SnZn₅Ca₅Li (#44); GGA-PBEsol; avg. distance from Li to its 14 NNs 3.202 Å